formula  system  functional  largest C-In-N angle [degrees]
gaseous InMe3(NCMe)⁺  doublet, cation of: (acetonitrile)trimethylindium  ωB97X-D3(BJ)  99